Simulation summary

Within optB88-vdW, In on the Si site in wurtzite-derived BeSiN2 (1 in 8) (remark: doubtful: it includes the strain energy of another functional's geometry) is found to have a substitution energy of 6.47 eV.
Within MACE-MPA-0 (machine-learned potential), W on the Nb site in δ′-NbN (1 in 18) is found to have a substitution energy of 2.43 eV.
Nb substituting for Ti (site 2 of 2) in Ti2MoAl5 [P4/mmm] (1 in 8) was studied in DFT (PBEsol), where its substitution energy equals 0.30 eV.
I on the Te site in 2H-WTe2 (1 in 16) was studied in r2SCAN+rVV10, where its substitution energy equals 1.05 eV.